DFT results

At the PBEsol level, TiC [P-6m2] (remark: doubtful) shows a ⟨v$_{F}$⟩ of 2.449 10⁵ m/s.
According to r²SCAN, CsAgBr$_{2}$I [I4/mmm, tetragonal] has a mass density of 5.052 g cm⁻³, an average nearest-neighbor distance ⟨d$_{NN}$⟩ of 2.943 Å, a cell parameter a of 7.779 Å, a lattice parameter c of 11.46 Å and an avg. 1NN shell distance (I site) of 2.747 Å.
According to SCAN+rVV10, CsCl-type IrAl has a volume per atom of 13.0 A^3/atom.
At the mBEEF level, elpasolite cesium sodium scandium chloride (+2% isotropic strain within the (001) plane) shows a strain energy E$_{s}$ of 2.301 meV per atom and an average in-plane normal stress (+ tensile, − compressive) of 0.782 GPa.
According to r²SCAN, UCuAs$_{2}$ [P4/nmm, tetragonal] (+1.5% isotropic strain within the (001) plane) has a density of states within about 0.2 eV of the Fermi energy of 0.683 states/eV per atom, a spin polarization ratio near the Fermi energy of 79.18 %, a strain energy E$_{s}$ of 4.738 meV per atom and an average in-plane normal stress (+ tensile, − compressive) of 2.564 GPa.
At the HSE06 level, MgY$_{3}$Sn$_{2}$ [P4/mmm, tetragonal] shows a calculated energy band gap of 0.00 eV.
According to r2SCANh, Hf$_{4}$TiS$_{5}$Se$_{5}$ [P3m1, trigonal] (-1% isotropic strain within the (0001) plane) (remark: doubtful: the run may have ended in a false, metastable or unconverged electronic or spin state) has a calculated lowest direct bandgap of 0.877 eV.
According to PBEsol, IrCu [I4$_{1}$/amd, tetragonal] has a lowest optical phonon frequency at Γ (imaginary shown as negative) of 132.4 1/cm.
According to r²SCAN, Mg5Pd4Pt [P4/mmm] (+1.12% shear strain between [100] and [001]) has an average nearest-neighbor distance ⟨d$_{NN}$⟩ of 2.715 Å, a shortest Pd nearest-neighbour distance of 2.714 Å and a first-shell Pd bond distance (max.) of 3.374 Å.
At the PBEsol level, Co$_{5}$PdNi$_{2}$ [R3m, rhombohedral] shows a cell parameter a of 2.509 Å, a lattice parameter c of 48.64 Å, a mass density of 9.737 g cm⁻³, an average nearest-neighbor distance ⟨d$_{NN}$⟩ of 2.449 Å, a shortest Co nearest-neighbour distance of 2.424 Å and a first-shell Co bond distance (max.) of 2.632 Å.
At the BEEF-vdW level, Ir$_{4}$Pt$_{6}$Ni$_{2}$CuAu$_{3}$ [P1, triclinic] (at a pressure of 6 GPa) shows a volume per atom of 14.9 A^3/atom.
At the PET-OMat-S (machine-learned potential) level, MgCd$_{3}$SeTe$_{3}$ [P3m1, trigonal] (-3.6% isotropic strain within the (0001) plane) shows a strain energy E$_{s}$ of 18.97 meV per atom and an average in-plane normal stress (+ tensile, − compressive) of -2.525 GPa.
According to PBEsol, Fe$_{6}$PtNi [Fm-3m, cubic] (+2.25% isotropic strain within the (110) plane) has a net spin moment of 2.09 μB/atom.
At the PBEsol level, MgSc$_{2}$ZrO$_{6}$ [R3, rhombohedral] (remark: doubtful) shows a harmonic mean of the directional hole effective masses of 2.739 m₀.
At the PBEsol level, KErO$_{2}$ [R-3m, rhombohedral] (remark: doubtful: the cells may be in different spin or electronic states, so their differences needn't come from the stated change) shows a maximum site-projected spin moment of 2.808 μ_B.
According to mBEEF, C$_{6}$Cl$_{2}$N$_{2}$S$_{4}$ [P2$_{1}$/c, monoclinic] (at a pressure of 2 GPa) has a calculated energy band gap of 0.78 eV.